Calculated properties

formula & functional & remark & result \\
\hline
SnO2 (101)–Pd (111) interface & r2SCAN+rVV10 & this method failed a lab check: a work of adhesion's change between two substrates & work of separation W_sep 1.72 J/m^2; work of adhesion Wad (at most 2γ_metal) 1.72 J/m^2; Young contact angle θY 95.2 degrees \\
GaP (110) [F-43m]/BeS (110) [F-43m] interface & r2SCAN+rVV10 & - & work of separation W_sep 0.303 J/m^2; minimum distance across the interface d_min 2.19 Å; interfacial dipole energy 0.170 eV \\